{"compound": "Cu(111) (Fm-3m) on C(111) (Fd-3m)", "method": "r2SCAN+rVV10", "shortest distance across the interface [angstrom]": 2.03}
{"compound": "Au(111) (Fm-3m) on BaF2(110) (Fm-3m), fit 3", "method": "r2SCAN+rVV10", "shortest distance across the interface [angstrom]": 2.86, "interface dipole [eV]": 1.27}
{"compound": "Fm-3m Ca(100) on Fm-3m VN(100)", "method": "r2SCAN+rVV10", "work of interfacial separation [J/m^2]": 1.46, "shortest distance across the interface [angstrom]": 2.37, "ΔΦ (Ca relative to VN) [eV]": -0.930}
{"compound": "InAs0.1875P0.6875Sb0.125–InAs heterointerface grown on AlP0.3125Sb0.6875(001)", "method": "HSE06 + spin-orbit coupling", "CBO (InAs relative to InAs0.1875P0.6875Sb0.125) [eV]": -0.293, "VBO (InAs0.1875P0.6875Sb0.125 relative to InAs) [eV]": -0.143, "calculated energy gap of InAs0.1875P0.6875Sb0.125 [eV]": 0.754, "calculated energy gap of InAs [eV]": 0.318}
{"compound": "HoTl(100) (Pm-3m)/Y3Al5O12(100) (Ia-3d) interface", "method": "r2SCAN+rVV10 with HSE06 band edges", "remark": "this method failed a lab check: a barrier's change between two metals on one substrate; 4f levels left out", "n-SBH [eV]": 1.03, "p-SBH [eV]": 5.22}
{"compound": "Al(110) (Fm-3m) on Li2S(111) (Fm-3m)", "method": "r2SCAN+rVV10", "remark": "this method failed a lab check: work of separation", "work of interfacial separation [J/m^2]": 0.371}
{"compound": "P-3m1 AgScSe2(0001) on I-42d CuAlSe2(101)", "method": "r2SCAN+rVV10 with HSE06 band edges", "VBO (AgScSe2 relative to CuAlSe2) [eV]": 0.977, "CBO (AgScSe2 relative to CuAlSe2) [eV]": 0.0178}
{"compound": "HfS2(0001) (P-3m1) on SnO2(100) (P42/mnm), fit 2", "method": "r2SCAN+rVV10", "work of interfacial separation [J/m^2]": 0.297, "shortest distance across the interface [angstrom]": 3.05, "interface dipole [eV]": -0.398}
{"compound": "Mg2GeO4(110) (Fd-3m)/NaErS2(10-14) (R-3m) junction", "method": "r2SCAN+rVV10 with HSE06 band edges", "remark": "4f levels left out", "VBO (Mg2GeO4 relative to NaErS2) [eV]": -2.61, "CBO (Mg2GeO4 relative to NaErS2) [eV]": -0.503}
{"compound": "Cu3Au(110) (Pm-3m) on CeO2(110) (Fm-3m)", "method": "r2SCAN+rVV10", "shortest distance across the interface [angstrom]": 1.93, "interface dipole [eV]": 1.05}
{"compound": "In0.125Al0.875N/Al0.25Ga0.75N on GaN(0001)", "method": "HSE06 + spin-orbit coupling", "remark": "this method failed a lab check: barrier for holes", "VBO (In0.125Al0.875N relative to Al0.25Ga0.75N) [eV]": -0.301}
{"compound": "TeO3(11-20) (R-3c) on MgPdF6(11-20) (R-3), fit 4", "method": "r2SCAN+rVV10", "work of interfacial separation [J/m^2]": 1.35, "shortest distance across the interface [angstrom]": 1.96, "interface dipole [eV]": -0.611}